First-principles data

MACE-MPA-0 (machine-learned potential) run on Ti3Mg in Pm-3m (remark: without LO-TO splitting) finished: highest optical phonon frequency at Γ = 269 cm^-1
PET-OMat-S (machine-learned potential) run on Ca2Ni3As in R-3m (remark: without LO-TO splitting) finished: highest optical phonon frequency at Γ = 233 cm^-1
PET-MAD-S 1.6 (machine-learned potential) run on La4Zn2Ga in R-3m (remark: without LO-TO splitting) finished: highest optical phonon frequency at Γ = 131 cm^-1
SevenNet-0+D3(BJ) (machine-learned potential) run on SrRhO6I in P312 (remark: without LO-TO splitting) finished: highest optical phonon frequency at Γ = 612 cm^-1
PBEsol run on Pd2CuSn in P4/mmm, fixed Pd2AgSn cell (remark: without LO-TO splitting) finished: highest optical phonon frequency at Γ = 175 cm^-1
PET-OMat-S (machine-learned potential) run on Ga4Al3P4As3 in Imm2 (remark: without LO-TO splitting) finished: highest optical phonon frequency at Γ = 441 cm^-1
MACE-MPA-0 (machine-learned potential) run on MoV2C in Cmcm (remark: without LO-TO splitting) finished: highest optical phonon frequency at Γ = 418 cm^-1
r2SCAN run on MnCu3Te4 in P-43m (remark: doubtful; without LO-TO splitting) finished: highest optical phonon frequency at Γ = 215 cm^-1
PBEsol+D3(BJ) run on NaCdF3 in Pm-3m (remark: without LO-TO splitting) finished: highest optical phonon frequency at Γ = 476 cm^-1
PBEsol run on ScMnC2 in P4/nmm (remark: without LO-TO splitting) finished: highest optical phonon frequency at Γ = 1171 cm^-1
PET-MAD-S 1.6 (machine-learned potential) run on Hf11Mo in Immm (remark: without LO-TO splitting) finished: highest optical phonon frequency at Γ = 189 cm^-1
LDA run on half-Heusler TiCoAs in F-43m (remark: without LO-TO splitting) finished: highest optical phonon frequency at Γ = 301 cm^-1
SevenNet-0 (machine-learned potential) run on TlNbO4 in P2/c (remark: without LO-TO splitting) finished: highest optical phonon frequency at Γ = 732 cm^-1
MACE-MPA-0 (machine-learned potential) run on PdIn2 in I4/mcm (remark: without LO-TO splitting) finished: highest optical phonon frequency at Γ = 179 cm^-1
SevenNet-0 (machine-learned potential) run on Ta2Cr3 in I4/mmm (remark: without LO-TO splitting) finished: highest optical phonon frequency at Γ = 238 cm^-1
SOGGA run on IrAu3 in Pm-3m (remark: without LO-TO splitting) finished: highest optical phonon frequency at Γ = 174 cm^-1